compound & symmetry & case & theory & remark & result \\
\hline
monoclinic AgMn(PO4)2 & C2/m, No. 12 & (10-1) slab, top layer O, then O and 2 O & DFT (r2SCAN) & - & moment within spheres of topmost atoms (Ag) 0.36 μB; moment within spheres of topmost atoms (Mn) 2.38 μB \\
triclinic indium chromium fluoride In2Cr3F8 & P-1, No. 2 & (001) slab, top layer In, then F & r2SCAN+U+rVV10 & - & moment within spheres of topmost atoms (Cr) 2.86 μB \\
Zr2TiAl & Fm-3m & (110) surface, ending in Zr2TiAl over Zr2TiAl & DFT (r2SCAN) & - & moment within spheres of topmost atoms (Ti) 1.60 μB \\
monoclinic strontium yttrium rhodium oxide SrY2RhO6 & P21/c, No. 14 & (010) slab, top layer O, then O, O and Y & DFT (r2SCAN) & - & moment within spheres of topmost atoms (Rh) 0.43 μB \\
monoclinic copper diselenite & C2/c, No. 15 & (310) slab, top layer Se (out of SeO2), then 3 O, 2 O (out of SeO2) and Cu2Se2 & r2SCAN+rVV10 & - & moment within spheres of topmost atoms (Cu) 0.63 μB \\
rhombohedral chromium silicon telluride & R-3, No. 148 & (0001) slab, top layer 3 Te, then Si & r2SCAN+rVV10 & - & moment within spheres of topmost atoms (Cr) 3.20 μB \\
Co4Ni & I4/m & (101) surface, ending in Co over Co and Ni & DFT (r2SCAN) & - & moment within spheres of topmost atoms (Co) 2.11 μB; moment within spheres of topmost atoms (Ni) 0.77 μB \\
EuNbO3 & Imma & (110) surface, ending in half a plane of Nb over O & DFT (r2SCAN) & - & moment within spheres of topmost atoms (Eu) 6.56 μB \\
BaFeSi4O10 & P21212 & (001) surface, ending in Ba over 2 O & r2SCAN+U & - & moment within spheres of topmost atoms (Fe) 3.42 μB \\
rhombohedral barium europium tantalum oxide Ba2EuTaO6 & R-3, No. 148 & (11-20) slab, top layer a half-occupied layer of O, then O & DFT (r2SCAN) & - & moment within spheres of topmost atoms (Eu) 5.89 μB \\
cubic manganese indium carbide Mn3InC & Pm-3m, No. 221 & (110) slab, top layer a half-occupied layer of Mn, then MnInC & DFT (r2SCAN) & - & moment within spheres of topmost atoms (Mn) 3.54 μB \\
monoclinic yttrium titanium silicide Y2Ti3Si4 & P21/c, No. 14 & (001) slab, top layer a half-occupied layer of Ti, then Y & DFT (r2SCAN) & - & moment within spheres of topmost atoms (Ti) 1.31 μB \\
cubic intermetallic Ti3Sn & Pm-3m, No. 221 & (111) slab, top layer Ti3Sn, then Ti3Sn & DFT (r2SCAN) & - & moment within spheres of topmost atoms (Ti) 1.31 μB \\
chalcocyanite (copper sulphate) & - & (110) slab, top layer O, then 2 O & DFT (r2SCAN) & - & moment within spheres of topmost atoms (Cu) 0.67 μB \\
triclinic cupric thiocyanate & P-1, No. 2 & (100) slab, top layer S, then C & r2SCAN+rVV10 & - & moment within spheres of topmost atoms (Cu) 0.47 μB \\
NdFe4Al8 & I4/mmm & (110) surface, ending in half a plane of NdFe2 over 2 Al & DFT (r2SCAN) & 4f moments left out & moment within spheres of topmost atoms (Fe) 2.77 μB \\
rhombohedral Cr2Se3 & R-3 & (0001) surface, ending in half a plane of Cr over 3 Se & DFT (r2SCAN) & - & moment within spheres of topmost atoms (Cr) 3.37 μB \\
LiMn2O4 & C2/m & (001) surface, ending in half a plane of Mn over Li & r2SCAN+U & - & moment within spheres of topmost atoms (Mn) 3.90 μB \\
orthorhombic intermetallic Zr3Co & Cmcm, No. 63 & (021) slab, top layer Zr, then ZrCo & DFT (r2SCAN) & - & moment within spheres of topmost atoms (Co) 0.04 μB \\
monoclinic vanadium selenide V2Se & C2/m, No. 12 & (201) slab, top layer Se, then V and V & DFT (r2SCAN) & - & moment within spheres of topmost atoms (V) 1.72 μB \\
hexagonal intermetallic Tm6CoBi2 & P-62m, No. 189 & (10-10) slab, top layer Tm, then Bi & r2SCAN+rVV10 & 4f moments left out & moment within spheres of topmost atoms (Co) 0.72 μB \\
cubic intermetallic EuPt2 & Fd-3m, No. 227 & (110) slab, top layer a half-occupied layer of Pt, then EuPt & DFT (r2SCAN) & - & moment within spheres of topmost atoms (Eu) 6.79 μB \\
tetragonal barium rhodium nitride Ba2RhN2 & I4/mmm, No. 139 & (001) slab, top layer BaN, then Rh & DFT (r2SCAN) & - & moment within spheres of topmost atoms (Rh) 0.41 μB \\
tetragonal strontium cobalt arsenide SrCo2As2 & I4/mmm, No. 139 & (103) slab, top layer Co, then As & DFT (r2SCAN) & - & moment within spheres of topmost atoms (Co) 1.79 μB \\
monoclinic tantalum cobalt boride TaCo2B & P21/c, No. 14 & (011) slab, top layer B, then Co & DFT (r2SCAN) & - & moment within spheres of topmost atoms (Co) 1.24 μB \\
orthorhombic BaVOF4 & Fdd2, No. 43 & (010) slab, top layer F, then OF & r2SCAN+U & - & moment within spheres of topmost atoms (V) 0.73 μB \\
monoclinic calcium silver oxide Ca5AgO6 & C2/m, No. 12 & (111) slab, top layer Ca2O2, then CaAgO2 & DFT (r2SCAN) & - & moment within spheres of topmost atoms (Ag) 0.31 μB \\
rhombohedral strontium rhodium ruthenium oxide Sr2RhRuO6 & R-3, No. 148 & (10-14) slab, top layer 2 O, then Sr2RhRuO2 & DFT (r2SCAN) & - & moment within spheres of topmost atoms (Ru) 1.26 μB \\
cubic intermetallic V3Sn & Pm-3n, No. 223 & (110) slab, top layer a half-occupied layer of Sn, then 2 V & DFT (r2SCAN) & - & moment within spheres of topmost atoms (V) 2.00 μB \\
orthorhombic Rb2VO(P2O7) & P212121, No. 19 & (110) slab, top layer O, then RbO & r2SCAN+U & - & moment within spheres of topmost atoms (V) 0.69 μB \\
CrSiF6 & P-1 & (010) surface, ending in F over 2 F & r2SCAN+U & - & moment within spheres of topmost atoms (Cr) 3.13 μB \\
GdB3O6 & C2/c & (11-1) surface, ending in B (out of BO) over half a plane of O, B, O (out of BO) and O & DFT (r2SCAN) & - & moment within spheres of topmost atoms (Gd) 6.82 μB \\